First-principles data

crystal, space group, system, theory, remark, result
FeAl, Pm-3m, "in tension along [100], other stresses relaxed", r2SCAN meta-GGA, "a lower, probably false magnetic state was set aside; run without spin, though a magnetic state lies lower at the highest stress", "transverse strain (perpendicular to the load and to [010], at 1% tensile strain) -0.3 %; transverse strain (perpendicular to the load and to [010], at 2.5% tensile strain) -0.8 %; transverse strain (perpendicular to the load and to [010], at 5% tensile strain) -1.6 %"
W, Im-3m, "ordered alloy with Ta on 1 of 16 W sites, neutral W15Ta cell of symmetry Pm-3m, in tension along [100], other stresses relaxed", r2SCAN meta-GGA, -, "transverse strain (along [010], at 1% tensile strain) -0.3 %; transverse strain (along [010], at 2.5% tensile strain) -0.6 %; transverse strain (along [010], at 5% tensile strain) -1.3 %; transverse strain (along [010], at 7.5% tensile strain) -2.0 %; transverse strain (along [010], at 10% tensile strain) -2.7 %; transverse strain (along [010], at 12.5% tensile strain) -3.5 %"
BP, F-43m, "in tension along [110], other stresses relaxed", r2SCAN meta-GGA, -, "transverse strain (along [001], at 15% tensile strain) -3.2 %; transverse strain (along [001], at 17.5% tensile strain) -3.9 %; transverse strain (along [001], at 20% tensile strain) -4.7 %"
NiGe, Pnma, "MnP-type structure, axes b < a < c, in tension along [010], other stresses relaxed", r2SCAN meta-GGA, -, "transverse strain (along [100], at 11.2% tensile strain) -4.5 %; transverse strain (along [100], at 11.9% tensile strain) -4.7 %; transverse strain (along [100], at 12.2% tensile strain) -5.4 %; transverse strain (along [100], at 12.5% tensile strain) -9.2 %"
AlSb, F-43m, "in tension along [110], other stresses relaxed", r2SCAN meta-GGA, -, "transverse strain (perpendicular to the load and to [001], at 15% tensile strain) -0.1 %; transverse strain (perpendicular to the load and to [001], at 17.5% tensile strain) 0.0 %; transverse strain (perpendicular to the load and to [001], at 20% tensile strain) 0.1 %; transverse strain (perpendicular to the load and to [001], at 22.5% tensile strain) 0.1 %; transverse strain (perpendicular to the load and to [001], at 25% tensile strain) 0.1 %; transverse strain (perpendicular to the load and to [001], at 27.5% tensile strain) 0.0 %"
GaSb, F-43m, "in tension along [110], other stresses relaxed", r2SCAN meta-GGA, -, "transverse strain (perpendicular to the load and to [001], at 25% tensile strain) 0.4 %; transverse strain (perpendicular to the load and to [001], at 27.5% tensile strain) 0.4 %"
Ru, P63/mmc, "ordered alloy with Be on 1 of 16 Ru sites, neutral Ru15Be cell of symmetry P-6m2, in tension along [0001], other stresses relaxed", r2SCAN meta-GGA, "run without spin, though a magnetic state lies lower at the highest stress", "transverse strain (along [2-1-10], at 1% tensile strain) -0.3 %; transverse strain (along [2-1-10], at 2.5% tensile strain) -0.6 %; transverse strain (along [2-1-10], at 5% tensile strain) -1.1 %; transverse strain (along [2-1-10], at 7.5% tensile strain) -1.5 %; transverse strain (along [2-1-10], at 10% tensile strain) -2.0 %; transverse strain (along [2-1-10], at 12.5% tensile strain) -2.5 %"
HfS2, P-3m1, "1T polytype, in tension along [2-1-10], other stresses relaxed", r2SCAN+rVV10, -, "transverse strain (along [01-10], at 1% tensile strain) -0.2 %; transverse strain (along [01-10], at 2.5% tensile strain) -0.5 %; transverse strain (along [01-10], at 5% tensile strain) -1.0 %; transverse strain (along [01-10], at 7.5% tensile strain) -1.5 %; transverse strain (along [01-10], at 10% tensile strain) -2.1 %; transverse strain (along [01-10], at 12.5% tensile strain) -2.7 %"
NbAl3, I4/mmm, "D022 structure, in tension along [001], other stresses relaxed", r2SCAN meta-GGA, -, "transverse strain (along [100], at 15% tensile strain) -1.1 %"
Mo, Im-3m, "ordered alloy with Ag on 1 of 16 Mo sites, neutral Mo15Ag cell of symmetry Pm-3m, in tension along [100], other stresses relaxed", r2SCAN meta-GGA, -, "transverse strain (perpendicular to the load and to [010], at 12.5% tensile strain) -3.8 %; transverse strain (perpendicular to the load and to [010], at 13.8% tensile strain) -4.3 %; transverse strain (perpendicular to the load and to [010], at 15% tensile strain) -4.8 %"
Pd2Si, P-62m, "Fe2P-type structure, in tension along [0001], other stresses relaxed", r2SCAN meta-GGA, -, "transverse strain (along [2-1-10], at 1% tensile strain) -0.4 %; transverse strain (along [2-1-10], at 2.5% tensile strain) -0.9 %; transverse strain (along [2-1-10], at 5% tensile strain) -1.8 %; transverse strain (along [2-1-10], at 7.5% tensile strain) -2.6 %; transverse strain (along [2-1-10], at 10% tensile strain) -3.3 %"
NbN, Fm-3m, "in compression along [100], other stresses relaxed", r2SCAN meta-GGA, "in r2SCAN the structure is unstable, or nearly so, even before it's strained", "transverse strain (along [010], at 23% compressive strain) 11.4 %; transverse strain (along [010], at 23.5% compressive strain) 12.2 %; transverse strain (along [010], at 24% compressive strain) 13.5 %; transverse strain (along [010], at 24.9% compressive strain) 15.6 %; transverse strain (along [010], at 26% compressive strain) 18.0 %; transverse strain (along [010], at 26.5% compressive strain) 20.1 %"
Al3Sc, Pm-3m, "L12 structure, in compression along [110], other stresses relaxed", r2SCAN meta-GGA, -, "transverse strain (perpendicular to the load and to [001], at 12% compressive strain) 1.9 %; transverse strain (perpendicular to the load and to [001], at 14% compressive strain) 2.5 %; transverse strain (perpendicular to the load and to [001], at 16% compressive strain) 2.7 %"
Be, P63/mmc, "in tension along [0001], other stresses relaxed", r2SCAN meta-GGA, -, "transverse strain (along [2-1-10], at 15% tensile strain) -1.2 %; transverse strain (along [2-1-10], at 17.5% tensile strain) -1.6 %; transverse strain (along [2-1-10], at 20% tensile strain) -1.9 %; transverse strain (along [2-1-10], at 22.5% tensile strain) -2.1 %; transverse strain (along [2-1-10], at 25% tensile strain) -2.3 %"
Cu, Fm-3m, "ordered alloy with Ca on 1 of 16 Cu sites, neutral Cu15Ca cell of symmetry Im-3m, in tension along [110], other stresses relaxed", r2SCAN meta-GGA, -, "transverse strain (perpendicular to the load and to [001], at 1% tensile strain) 0.1 %; transverse strain (perpendicular to the load and to [001], at 2.5% tensile strain) 0.4 %; transverse strain (perpendicular to the load and to [001], at 3.8% tensile strain) 0.6 %; transverse strain (perpendicular to the load and to [001], at 4.4% tensile strain) 0.8 %; transverse strain (perpendicular to the load and to [001], at 5% tensile strain) 0.9 %; transverse strain (perpendicular to the load and to [001], at 6.1% tensile strain) 1.2 %"
RhAl, Pm-3m, "in tension along [110], other stresses relaxed", r2SCAN meta-GGA, past the first instability in r2SCAN, "transverse strain (perpendicular to the load and to [001], at 25% tensile strain) -4.9 %; transverse strain (perpendicular to the load and to [001], at 27.5% tensile strain) -5.4 %; transverse strain (perpendicular to the load and to [001], at 30% tensile strain) -6.0 %"
BaTiO3, P4mm, "tetragonal perovskite structure, in tension along [101], other stresses relaxed", r2SCAN meta-GGA, "in r2SCAN the structure is unstable, or nearly so, even before it's strained; past the peak, where the crystal may have given way", "transverse strain (along [010], at 12.8% tensile strain) -4.9 %"
SnS2, P-3m1, "1T polytype, in tension along [2-1-10], other stresses relaxed", r2SCAN+rVV10, -, "transverse strain (along [01-10], at 15% tensile strain) -3.6 %"
ZnO, P63mc, "wurtzite structure, in tension along [2-1-13], other stresses relaxed", r2SCAN meta-GGA, -, "transverse strain (perpendicular to the load and to [01-10], at 15% tensile strain) -8.5 %; transverse strain (perpendicular to the load and to [01-10], at 17.5% tensile strain) -10.5 %; transverse strain (perpendicular to the load and to [01-10], at 19% tensile strain) -12.7 %; transverse strain (perpendicular to the load and to [01-10], at 19.6% tensile strain) -13.6 %; transverse strain (perpendicular to the load and to [01-10], at 20% tensile strain) -14.2 %; transverse strain (perpendicular to the load and to [01-10], at 20.3% tensile strain) -14.8 %"
HfO2, Pca21, "polar orthorhombic structure, axes b < c < a, in tension along [010], other stresses relaxed", r2SCAN meta-GGA, -, "transverse strain (perpendicular to the load and to [100], at 1% tensile strain) -0.2 %; transverse strain (perpendicular to the load and to [100], at 2.5% tensile strain) -0.6 %; transverse strain (perpendicular to the load and to [100], at 5% tensile strain) -1.2 %; transverse strain (perpendicular to the load and to [100], at 7.5% tensile strain) -1.7 %; transverse strain (perpendicular to the load and to [100], at 10% tensile strain) -2.3 %; transverse strain (perpendicular to the load and to [100], at 12.5% tensile strain) -2.9 %"
ZrN, Fm-3m, "under a constant hydrostatic pressure of 8 GPa, in tension along [100], other stresses relaxed, stress and strain counted from the hydrostatic state", r2SCAN meta-GGA, past the first instability in r2SCAN, "transverse strain (perpendicular to the load and to [010], at 10% tensile strain) -1.4 %; transverse strain (perpendicular to the load and to [010], at 12.5% tensile strain) -1.7 %; transverse strain (perpendicular to the load and to [010], at 13.4% tensile strain) -1.9 %; transverse strain (perpendicular to the load and to [010], at 15% tensile strain) -2.1 %; transverse strain (perpendicular to the load and to [010], at 17.5% tensile strain) -2.4 %"